DFT results

At the r2SCAN-D4/SMD//B3LYP-D4 level, the aqueous cleavage of the Si-O bond of Si(OH)2-O in the ring Si(OH)2O(Si(OH)2O)3 (a cluster model of SiO2) by water (3 further explicit waters, in pure water, associative path) (remark: this method missed its lab check; in ωB97M-V/SMD it lies below a neighboring minimum, so is no barrier from that side) shows a ΔG of TS2 vs. separated reactants (H transfer, 25 °C) of 55.3 kJ/mol and a ΔG(isolated reactants → Si–O cleavage TS4) at 25 °C of 55.3 kJ/mol. At the HSE06 level, As on Y's site in rhombohedral YOF (R-3m) (with the pure elements as reservoirs) (remark: a hybrid suits this metal reservoir poorly; not checked against measurements) shows a formation energy with the Fermi level at midgap of 7.63 eV, a ground-state defect charge for E$_{F}$ − E$_{V}$ = E$_{g}$/2 of 0.00 e, a defect formation energy of the +2 charge state for E$_{F}$ at the valence band edge of 2.32 eV, a defect formation energy of the 0 charge state for E$_{F}$ at the valence band edge of 7.63 eV and a defect formation energy of the -2 charge state for E$_{F}$ at the valence band edge of 17.36 eV. According to LAK + Landauer transport, the Σ21 (111) twist grain boundary in fluorite CoSi2 (remark: the same calculation in r2SCAN missed its lab check on pure metals' clean boundaries) has an area-specific resistance of 1.96 fΩ m², a mean electron reflection probability of 61.7 % and an area-normalised Landauer conductance, G/A of 0.3139 ×10¹⁵ S/m². According to r2SCAN-D4//PBE0-D3(BJ), the gas-phase reaction InEt2(hmds) + H2O → InEt(hmds)(OH) + C2H6 (hmds: bis(trimethylsilyl)amido) (remark: not checked against measurements; the barrier from the reactants' complex may be much higher) has a single-step enthalpy of the transition state relative to separated reactants at 298 K of 35.1 kJ/mol. At the rev-vdW-DF2 level, star-C4 adsorbed on Al/Sc-terminated Al3Sc(111) (star-C4: three bare carbon atoms around a fourth) shows a shortest C-Al distance (adsorbate C, surface Al) of 2.06 Å, a shortest C-Sc distance (adsorbate C, surface Sc) of 2.10 Å and an intra-adsorbate C–C bond length of 1.45 Å. At the rev-vdW-DF2 level, scission of surface-bound RuCl₂(CO)₂ into surface-bound RuCl₂(CO) and CO on Ru(0001) shows a Ru-C bond length in the transition state (breaking bond) of 3.18 Å, a ν‡ (magnitude of the imaginary frequency, fixed slab) of 117 cm^-1, a Q$_{ads}$^TS (Bader, net) of -1.19 e and a ZPVE correction to the forward barrier height of -0.03 eV. According to r2SCAN, oxygen interstitial close to the SiO$_{2}$/Si$_{3}$N$_{4}$ interface (1.9 Å into the amorphous SiO2 from interface 1, bonded to 2 Si at charge +2, bonded to 2 Si at charge -2, Fermi level at the VBM of amorphous Si3N4, against O2 molecules) (remark: one site in one model; includes a wider rearrangement of the stack; the defect moves or rebonds away from this site; not converged with the cell's size; not checked against measurements) has an E$_{f}$ (q = +2) of -0.87 eV and an E$_{f}$ (q = +1) of -1.23 eV. At the optB88-vdW//r2SCAN+rVV10 level, the reaction pyridine → C5H4N* + H* (by C-H scission) on disordered RuO$_{2}$/Ru(0001) with 3.8 OH nm⁻², a stand-in for ruthenium's native oxide (1.57 nm² cell) (remark: not checked against measurements; its electronic state is in doubt; one patch of a glass that a learned potential made) shows a ΔE$_{r}$ for forming the adsorbed products from the non-interacting reactants of -0.37 eV. At the HSE06 on r2SCAN geometries level, an O vacancy (charge +1; the missing O was bonded to 2 Ga and 2 Zn; nearest metals Ga at 1.6 Å, Zn at 1.9 Å, Zn at 2.4 Å, Ga at 2.4 Å and Zn at 3.5 Å) in amorphous-phase InGaZnO$_{4}$ (remark: not checked against measurements; a learned potential made the glass; this form is never the stable one in HSE06) shows a root-mean-square width of the entire electron spin resonance spectrum arising from indium, gallium and hydrogen hyperfine interactions of 46.6 mT, a standard deviation of the full EPR spectrum due to In, Ga and H hyperfine splittings excluding the largest-contributing nucleus of 3.4 mT and a spin participation ratio (as a fraction of a cell of about 170 atoms) of 0.044. At the BEEF-vdW on rescaled rev-vdW-DF2 geometries level, interstitial H in the subsurface of Al/Rh-terminated RhAl(110) (1.3 H atoms/nm², most stable site up to 2.15 Å deep) (remark: the same calculation in rev-vdW-DF2 missed its lab check on pure metals) shows an incorporation energy of H with μ_H = ½ E(H$_{2}$) (gas-phase molecule, negative if exothermic) of 0.95 eV and a ΔE vs. H(ads) of 1.20 eV. According to HSE06, an O atom (bonded to 1 Al at 1.75 Å and 2 Hf at 2.01 to 2.56 Å; 3.1 Å from the defect's centre; 1.3 Å into the amorphous Al2O3 from the interface) at an O vacancy (charge 0; 0.5 Å into the amorphous Al2O3 from the interface) in a stack of bilayer of a-HfO$_{2}$ on top of a-Al$_{2}$O$_{3}$ (remark: one small model of the interface) has a ground-state intrinsic atomic orbital (IAO) charge on the oxygen atom of -0.81 e. At the HSE06 level, Ca migration by the interstitial mechanism in α-quartz SiO2 (P3221) (path: the lowest for long-range travel along one line, charge +2) (remark: not checked against measurements) shows a diffusion barrier of 0.16 eV, an activation volume for migration (positive when the barrier increases with pressure) of 0.0 Å³, a strain derivative of the migration barrier for biaxial strain in the (001) plane (tensile positive) of -12 meV/%, a smallest signed change in migration barrier per unit tensile strain over all orientations, uniaxial stress along [100] of -38 meV/% and an upper limit over orientations of the slope of hopping barrier versus tensile strain, uniaxial loading along [100] of 11 meV/%.